First-principles data

Ti3CN2 [P4/nmm] / HISS / N(E) within ~0.4 eV of E_F: 0.248 states/eV per atom
InCo2Y [Pmma], Cd atom occupying an In lattice site (CdIn), sublattice concentration 1/8 / HSE06 / N(E) within ~0.4 eV of E_F: 0.324 states/eV per atom / spin polarization near the Fermi level: 22.73 % / cell spin magnetic moment: 29.81 μB / largest atomic spin magnetic moment: 2.156 μB
Cr2Te2BrI [Pmm2], sheet, 1 layer / LDA / net spin moment: 1.02 Bohr magnetons per atom
Cr8BC3 [P422] / r2SCAN-L / N(E) within ~0.4 eV of E_F: 0.885 states/eV per atom / mixing energy relative to Cr2B and Cr2C in the I4/mcm structure: 5.386 meV per atom
SrHf7C8 [P4/mmm], far pair / PET-OMat-S (machine-learned potential) / pair binding energy (negative = bound): 0.474 eV
CuLa3SiS7 [P63], Bi atom occupying a Si lattice site (BiSi), sublattice concentration 1/4 / PET-OMat-S (machine-learned potential) / energy of substitution: 3.03 eV
Al5PAsSb3 [Imm2], (100)-oriented surface, 8.4 Å thick film / vdW-DF2 (remark: doubtful: it includes the strain energy of another functional's geometry) / surface energy σ: 0.62 J/m^2
Bi6Sn3CeLa2 [C2/m] / r2SCAN / volume per atom: 29.8 Å³ per atom
Al3InP2Sb2 [P3m1], (11-20)-oriented surface, 6.3 Å thick film / HSE06 / calculated direct band gap: 1.280 eV
Zr2Ge [I4/mmm], (100)-oriented surface, 7.8 Å thick film / HSE06 / vacuum work function: 3.51 eV
AuScY2 [Imm2] / OFR2 / N(E) within ~0.2 eV of E_F: 0.953 states/eV per atom / ⟨v_F⟩: 2.767 10⁵ m/s
InAgMg3 [Pm-3m] / r2SCAN / lattice parameter a: 6.808 Å
ZnLaSi [P-6m2], (11-20)-oriented surface, 10.4 Å thick film / AM05 (remark: doubtful: it includes the strain energy of another functional's geometry) / surface energy σ: 1.48 J/m^2
Cd2ZrScBi2 [P-4m2] / PBEsol / N(E) within ~0.4 eV of E_F: 0.639 states/eV per atom / mixing energy relative to CdScBi and CdZrBi in the P4/nmm structure: 26.54 meV per atom
ZrTl4Te4 [C2/m], (110)-oriented surface, 12.1 Å thick film / PBEsol / EA: 3.93 eV
Hf2Pt2AlSb [I-42d], (110) surface, 8.8 Å film / PBEsol / vacuum work function: 4.14 eV
Au4In3Sn2Sb [P3m1] / MS-B86bl / N(E) within ~0.4 eV of E_F: 0.375 states/eV per atom
PdMg5 [P31m], neutral Mg-on-Pd antisite (MgPd), cell size N_atoms = 72 / HSE06 / N(E) within ~0.4 eV of E_F: 0.314 states/eV per atom
WSSe [Pm], sheet, 4 layers / HSE06+D3(BJ) (remark: doubtful) / ionization potential (IP): 5.39 eV
AuAg3La6 [Amm2] / BEEF-vdW / E_form: -0.32 eV per atom
Hf3Co4Si4 [Immm] / optPBE-vdW / N(E) within ~0.4 eV of E_F: 0.653 states/eV per atom
AgCuGa2Se4 [I-4] / SevenNet-0 (machine-learned potential) / bulk modulus: 52 GPa
Al5P2As2Sb [R3m], Si atom occupying a P lattice site (SiP) (site 1 of 2), sublattice concentration 1/8 / r2SCAN+rVV10 (remark: doubtful: the moment doesn't fit the electron count, so bands are partly filled on this k-mesh) / cell spin magnetic moment: 0.556 μB / largest atomic spin magnetic moment: 0.061 μB
Au2Ba8P [C2/m], (010)-oriented surface, 9.9 Å thick film / r2SCAN / N(E) within ~0.2 eV of E_F: 1.067 states/eV per atom
Sr2AuIn3 [Cm], (010) surface, 7.3 Å film / r2SCAN+SOC (remark: doubtful: it includes the strain energy of another functional's geometry) / surface energy σ: 0.78 J/m^2
Pt4Rh4Mo [I4/mmm], (100)-oriented surface, 8.2 Å thick film / HSE06 (remark: doubtful: it includes the strain energy of another functional's geometry) / surface energy σ: 2.57 J/m^2
Ta3TiC2Sn2 [P3m1], neutral C vacancy (next to 6 Ta), 32-atom cell / v2-sregTM / N(E) within ~0.4 eV of E_F: 0.524 states/eV per atom
Al2Ge2O7 [Fd-3m] / MACE-MPA-0 (machine-learned potential) / VRH Poisson's ratio: 0.331 / longitudinal wave velocity of the polycrystalline aggregate: 8.095 km/s / polycrystalline transverse sound velocity: 4.067 km/s / θ_D from the mean sound velocity: 643.0 K
KHTeOF4 [P21], neutral F vacancy defect (VF) (site 3 of 4), cell size N_atoms = 32 / TM / cell spin magnetic moment: 1 μB / largest atomic spin magnetic moment: 0.374 μB
TiGeO4 [C2/m], (110)-oriented surface, 7.0 Å thick film / r2SCAN / EA: 4.70 eV
TaHfSSe3 [Pm] / r2SCAN+D3(BJ) / N(E) within ~0.2 eV of E_F: 0.341 states/eV per atom
Ti2Ni-type RhHf2, Nb atom occupying a Hf lattice site (NbHf) (6-fold site), sublattice concentration 1/16 / MACE-MPA-0 (machine-learned potential) / energy of substitution: 0.61 eV